Simulation summary

Q: What does r2SCAN+rVV10 give for PoSnZr (#129)?
A: The lowest plasmon excitation energy is 16.28 eV and the hyperbolic window width is 0.35 eV.

Task: estimate the r²SCAN result for Mn7GaN2 (P4/mmm).
Answer: lowest plasmon excitation energy 14.49 eV and hyperbolic window width 0.00 eV

Task: estimate the r²SCAN result for Nb3Pt4Al2 (C2/m).
Answer: lowest plasmon excitation energy 16.30 eV

Task: estimate the r²SCAN result for LaPd3Si (#99).
Answer: lowest plasmon excitation energy 22.81 eV and hyperbolic window width 0.00 eV

Q: What does r²SCAN give for Co6Ge6Hf (#191)?
A: The lowest plasmon excitation energy is 19.91 eV and the hyperbolic window width is 0.27 eV.

Task: estimate the r²SCAN result for CZn3Zr3 (#227).
Answer: lowest plasmon excitation energy 16.14 eV

Task: estimate the r²SCAN result for Al2Fe5 (#166).
Answer: lowest plasmon excitation energy 17.00 eV

Q: What does r²SCAN give for B2CoMn2 (#65)?
A: The lowest plasmon excitation energy is 22.41 eV.

Q: What does r²SCAN give for BPt2 (#194)?
A: The lowest plasmon excitation energy is 23.88 eV.

Task: estimate the r²SCAN result for Ta4CN3 (Pm-3m).
Answer: lowest plasmon excitation energy 18.69 eV

Q: What does r²SCAN give for AlMgPt2Sr2 (#72)?
A: The lowest plasmon excitation energy is 10.67 eV.

Task: estimate the r²SCAN result for Ta5W4 (#139).
Answer: lowest plasmon excitation energy 21.70 eV and hyperbolic window width 0.00 eV

Task: estimate the r²SCAN result for AuMg3 (#165).
Answer: lowest plasmon excitation energy 9.98 eV

Q: What does r²SCAN give for Nb6RhTa (#38)?
A: The lowest plasmon excitation energy is 11.68 eV and the hyperbolic window width is 0.00 eV.

Task: estimate the r²SCAN result for CoPdP (P4/nmm).
Answer: lowest plasmon excitation energy 20.15 eV and hyperbolic window width 0.00 eV

Task: estimate the r²SCAN result for Ce2IrIn8 (P4/mmm).
Answer: lowest plasmon excitation energy 12.06 eV

Task: estimate the r²SCAN result for C3NTa4 (#221).
Answer: lowest plasmon excitation energy 20.94 eV

Q: What does r²SCAN give for pentacopper silicide (#65)?
A: The lowest plasmon excitation energy is 17.28 eV.